Calculated properties

r²SCAN-L predicts that FeCoPt2O6 (space group Cmmm) (remark: doubtful: it includes the strain energy of another functional's geometry) has a formation enthalpy of -0.9 eV atom⁻¹.
GGA-PBEsol gives Au5In2 (001) (space group C2/c, No. 15) (slab thickness = 3.8 Å) a specific surface energy of 0.8 J/m^2.
DFT-LDA gives the (110) surface of CaCuAs (space group I41md) (7.2 Å film) a theoretical lowest direct bandgap of 0.412 eV.
MS-B86bl gives Sb substituting for Se in W3Se2Te4 (space group P-6m2) (1 in 8) (remark: doubtful: it includes the strain energy of another functional's geometry) a substitution energy E_sub of 1.8 eV.